Calculated properties

Formula & Symmetry & Case & Theory & Result & measured \\
\hline
RhSbS & P2$_1$3 & - & r²SCAN+rVV10 & density 7.71 g cm⁻³; energy relative to competing phases -135 meV/atom; cohesive energy (E$_{coh}$) 4.59 eV atom⁻¹ & density = 7.79 g/cm³ (pyrite type, 298 K, ordered, X-ray density) \\
CuCrO$_4$ & P2$_1$/m & (001)-oriented surface & r²SCAN+U+rVV10 & ionization energy 8.83 eV & - \\
Cs$_3$VMo$_2$(SO$_4$)$_6$ & P$\bar{3}$ & gap: HSE06, wavelength: 589, thickness: 500 & r²SCAN+U & computed Kane energy E$_P$ of the lowest direct interband transition 0.00 eV & - \\
6H-AlN & P6$_3$mc & (10$\bar{1}$0)-oriented surface & r2SCAN & E$_{surf}$ 3.21 J m⁻² & - \\
Mo$_3$Se$_2$S$_{20}$ & P1 & - & r²SCAN+rVV10 & bulk modulus B$_0$ 19 GPa & - \\
Cd$_3$Ga$_2$Te$_2$O$_{12}$ & I4$_1$/acd & (001)-oriented surface & r2SCAN & E$_{surf}$ 1.06 J m⁻² & - \\
CuBTe$_2$ & I$\bar{4}$2d & - & HSE06+D3 & computed energy gap 1.76 eV & - \\
NbMoO$_4$ & Pbcn & (111)-oriented surface & r2SCAN & ionization energy 4.57 eV & - \\
Mg8Zn3GaSe12 & Cm & (40-1) surface & r2SCAN & E$_{surf}$ 0.43 J m⁻² & - \\
Y$_3$Zr$_3$CoSn$_2$ & P$\bar{6}$2m & - & r2SCAN & bulk modulus B$_0$ 78 GPa & - \\
Cd2(CO3)F2 & Pbcn & - & HSE06 & computed energy gap 4.13 eV & - \\
Cd(NH$_3$)$_4$C$_2$O$_4$ & P$\bar{1}$ & - & r²SCAN+rVV10 & self-trapped hole (STH) binding energy 1.01 eV; energy of the self-trapped hole level above the valence band maximum 2.79 eV & - \\